DFT results

Compound; Space group; Case; Theory; Harmonic wavenumber (64-site cell, one k-point) [cm-1]
diamond cubic Si; No. 227; N_Si-N_Si associate, charge 0, D3d symmetry, local vibrational mode: the highest of 2, shared by the defect's N and N, 2-fold degenerate; RPBE at r2SCAN's lattice; 654